Computed values

CaRhZn (space group Pnma) | rMS-RPBEl (remark: doubtful: it includes the strain energy of another functional's geometry) | ΔEf -0.35 eV/atom
LaPtI (space group P-3m1, #164), sheet, 1 layer | r²SCAN+D3(BJ) | E_vac − E_VBM 5.36 eV
KSmF4 (space group Pnma, #62), (001)-oriented surface, 7.7 Å film | PBEsol | mean nearest-neighbour distance 2.338 Å | film thickness measured between the outermost atomic centers 5.793 Å | separation of the closest pair of atoms 2.226 Å
Cu2ZnSnS4 (space group I-4), C substituting for S, 1 in 16 | r2SCAN | substitution energy 4.26 eV
PtPdF5 (space group C2/c, #15), neutral Pt-on-Pd antisite defect (Pt(Pd)), 28-atom cell | r2SCAN | average DOS within approximately ±0.4 eV of the Fermi level 0.325 states/eV per atom
Ti6TaCo5 (space group Immm) | PBEsol | bulk elastic modulus 177 GPa
TiPdNi4 (space group F-43m, #216), neutral Pd vacancy (V(Pd)), 24-atom cell | r2SCAN | average DOS within approximately ±0.4 eV of the Fermi level 0.967 states/eV per atom
RbCuTe3 (space group C2/c, #15), (001)-oriented surface, 7.7 Å film | r2SCAN | E_vac − E_CBM 4.46 eV
Pd2B (space group Pnnm, #58), (110)-oriented surface, 3.5 Å film | r2SCAN (remark: doubtful) | vacuum work function 4.50 eV
Ti2C (space group P-3m1) | r2SCAN | unit cell dimension a 3.059 Å | unit-cell edge length c 4.915 Å
BeZn2Te3 (space group P3m1, #156), (11-20)-oriented surface, 4.2 Å film | HSE06 | E_vac − E_CBM 2.66 eV
Mg10LaPd2 (space group P-1, #2) | r²SCAN+SOC | average DOS within approximately ±0.4 eV of the Fermi level 0.489 states/eV per atom